Sc₃YO₆ [No. 11], Sc self-interstitial (Scᵢ)
functional: DD-RSH-CAM
(3+/2+) charge transition level above the VBM: 4.71 eV
(3+/2+) charge transition level below the CBM: 0.71 eV

Er₃SmS₆(001) slab [No. 11], outermost layer S, subsurface Er, from the bulk band edges
functional: HSE06
remark: 4f levels left out
ionization potential (IP): 5.5 eV